Calculated properties

* cubic PaNiGa (space group F-43m, No. 216), temperature: 300: Boltzmann equation in PET-OMat (on a structure that the potential relaxed and DFT didn't) Λ_50 at room temperature (phonon BTE, MLIP) 50.3 nm
* tetragonal CsBrF (space group P4/mmm, No. 123): r2SCAN volumetric mass density 4.14 g/cc, energy relative to competing phases 42 meV atom⁻¹, cohesive energy per atom 2.89 eV atom⁻¹
* Hg(SCN)Cl (space group Pnma): r²SCAN+D4 lowest optic-mode frequency ω_opt,min 22 cm^-1, highest phonon frequency at Γ with the non-analytical term correction 2155 cm^-1, total width Δω of the hyperbolic spectral ranges 137 cm^-1, frequency of the softest polar mode 28 cm^-1
* monoclinic dithionitronium hexafluoroarsenate (space group C2/m, No. 12): the Bethe-Salpeter equation for an X-ray absorption spectrum (on r²SCAN's bands) Bethe–Salpeter F 1s photoabsorption cross section at the lowest-energy peak 1.855 Mb